* MgCdSe2 [P-4m2, No. 115]: r²SCAN+rVV10 density 4.51 g/cm³, energy above competing phases 12 meV/atom, cohesive energy 3.22 eV/atom
* Nb6Sb3Te11 [R3m, No. 160]: r²SCAN+rVV10 density 8.03 g/cm³, cohesive energy 4.31 eV/atom, states at Fermi level 0.269 per eV per atom
* TaNbWRe [F-43m, No. 216]: r²SCAN density 16.21 g/cm³, cohesive energy 7.74 eV/atom, states at Fermi level 0.438 per eV per atom
* In4Bi3Te [P4mm, No. 99]: r²SCAN+rVV10 density 8.14 g/cm³, energy above competing phases 37 meV/atom, cohesive energy 2.69 eV/atom, states at Fermi level 0.27 per eV per atom
* Ti2GaGe [P4/mmm, No. 123]: LDA density 6.74 g/cm³, energy above competing phases 139 meV/atom, states at Fermi level 0.56 per eV per atom
* Cu14Hg6CdIn13BS35 [P1]: r²SCANh density 5.31 g/cm³, energy above competing phases 28 meV/atom
* GdCuHg6Cd8Te8Se8 [Pm, No. 6]: r²SCAN+rVV10 density 6.59 g/cm³, energy above competing phases 88 meV/atom, cohesive energy 2.52 eV/atom
* TeSe2 [Pbca, No. 61]: r²SCAN+rVV10 density 5.08 g/cm³, energy above competing phases 108 meV/atom, cohesive energy 2.54 eV/atom